1. As–I pair (neutral atoms, isolated), ΔE = E$_{pair}$ − ΣE_atom, lowest electronic state identified: scalar-relativistic PBE0 (remark: not checked against measurements) pair potential V(r) at r = 1.3 Å 60.06 eV, pair potential V(r) at r = 1.4 Å 40.16 eV, pair potential V(r) at r = 1.5 Å 26.34 eV, pair potential V(r) at r = 1.6 Å 16.73 eV, pair potential V(r) at r = 1.8 Å 5.527 eV, pair potential V(r) at r = 2 Å 0.404 eV
2. Rb–Ba pair (neutral atoms, isolated), ΔE = E$_{pair}$ − ΣE_atom, lowest electronic state identified: scalar-relativistic CCSD(T) (remark: not checked against measurements) pair potential V(r) at r = 1.6 Å 38.09 eV, pair potential V(r) at r = 1.8 Å 20.88 eV, pair potential V(r) at r = 2 Å 11.83 eV, pair potential V(r) at r = 2.2 Å 6.832 eV, pair potential V(r) at r = 2.4 Å 4.115 eV, pair potential V(r) at r = 2.6 Å 2.639 eV
3. Kr–Hg pair (neutral atoms, isolated), ΔE = E$_{pair}$ − ΣE_atom, lowest electronic state identified: scalar-relativistic LDA (remark: not checked against measurements) pair potential V(r) at r = 2.4 Å 1.265 eV, pair potential V(r) at r = 2.6 Å 0.575 eV, pair potential V(r) at r = 2.8 Å 0.222 eV, pair potential V(r) at r = 3 Å 0.050 eV, pair potential V(r) at r = 3.25 Å -0.039 eV, pair potential V(r) at r = 3.5 Å -0.061 eV
4. Ar–Bi pair (neutral atoms, isolated), ΔE = E$_{pair}$ − ΣE_atom, lowest electronic state identified: scalar-relativistic r²SCAN (remark: not checked against measurements) pair potential V(r) at r = 0.7 Å 729.7 eV, pair potential V(r) at r = 0.8 Å 450.4 eV, pair potential V(r) at r = 0.9 Å 290.3 eV
5. Na–Ir pair (neutral atoms, isolated), ΔE = E$_{pair}$ − ΣE_atom, lowest electronic state identified: scalar-relativistic PBE0 (remark: not checked against measurements) pair potential V(r) at r = 0.6 Å 682.2 eV, pair potential V(r) at r = 0.7 Å 398.0 eV, pair potential V(r) at r = 0.8 Å 244.0 eV
6. Ga–Ru pair (neutral atoms, isolated), ΔE = E$_{pair}$ − ΣE_atom, lowest electronic state identified: scalar-relativistic LDA (remark: not checked against measurements) pair potential V(r) at r = 0.7 Å 606.8 eV, pair potential V(r) at r = 0.8 Å 360.9 eV, pair potential V(r) at r = 0.9 Å 223.0 eV, pair potential V(r) at r = 1 Å 139.4 eV, pair potential V(r) at r = 1.1 Å 87.17 eV, pair potential V(r) at r = 1.2 Å 54.23 eV
7. an isolated pair of neutral Mg and Cd atoms, lowest electronic state found, relative to the separate atoms: scalar-relativistic MP2 (remark: not checked against measurements) pair potential V(r) at r = 3 Å 0.049 eV
8. Ne–Nb pair (neutral atoms, isolated), ΔE = E$_{pair}$ − ΣE_atom, lowest electronic state identified: scalar-relativistic ωB97M-V (remark: not checked against measurements) pair potential V(r) at r = 0.2 Å 7808.6 eV, pair potential V(r) at r = 0.25 Å 4873.3 eV, pair potential V(r) at r = 0.3 Å 3178.8 eV, pair potential V(r) at r = 0.35 Å 2166.0 eV, pair potential V(r) at r = 0.4 Å 1537.5 eV, pair potential V(r) at r = 0.45 Å 1128.1 eV
9. Xe–Au pair (neutral atoms, isolated), ΔE = E$_{pair}$ − ΣE_atom, lowest electronic state identified: scalar-relativistic ωB97M-V (remark: not checked against measurements) pair potential V(r) at r = 0.4 Å 9012.8 eV, pair potential V(r) at r = 0.45 Å 6307.7 eV, pair potential V(r) at r = 0.5 Å 4573.0 eV, pair potential V(r) at r = 0.6 Å 2565.2 eV, pair potential V(r) at r = 0.7 Å 1488.8 eV, pair potential V(r) at r = 0.8 Å 900.6 eV
10. Al–Tc pair (neutral atoms, isolated), ΔE = E$_{pair}$ − ΣE_atom, lowest electronic state identified: scalar-relativistic ωB97M-V (remark: not checked against measurements) pair potential V(r) at r = 1.8 Å 0.779 eV, pair potential V(r) at r = 2 Å -0.913 eV, pair potential V(r) at r = 2.2 Å -1.552 eV
11. an isolated pair of neutral Xe atoms, lowest electronic state found, relative to the separate atoms: scalar-relativistic LDA (remark: the same calculation in r2SCAN missed its lab check on noble gases' repulsion below 80 eV) pair potential V(r) at r = 3.75 Å -0.022 eV, pair potential V(r) at r = 4 Å -0.040 eV
12. B–Se pair (neutral atoms, isolated), ΔE = E$_{pair}$ − ΣE_atom, lowest electronic state identified: scalar-relativistic ωB97M-V (remark: not checked against measurements) pair potential V(r) at r = 0.8 Å 81.93 eV, pair potential V(r) at r = 0.9 Å 51.54 eV, pair potential V(r) at r = 1 Å 31.11 eV, pair potential V(r) at r = 1.1 Å 17.26 eV, pair potential V(r) at r = 1.2 Å 8.112 eV, pair potential V(r) at r = 1.3 Å 2.268 eV